formula  space group  method  bulk modulus B$_0$ [GPa]
ZnBeB  F$\bar{4}$3m, no. 216  DFT (PBEsol)  143